Computed values

Pb2SnTiO6 in P4mm, at 6 GPa / DFT (PBEsol) / relative change in volume ΔV/V0: -3.860 %
barium scandium zirconium oxide (BaSc₂ZrO₆) in No. 123 / DFT (PBEsol) / crystal density: 5.427 g/cm3 / ⟨dNN⟩: 2.131 Å / a-axis length: 3.953 Å / cell parameter along the c axis: 8.115 Å / Sc-site bond length averaged over the 6 nearest neighbours: 2.016 Å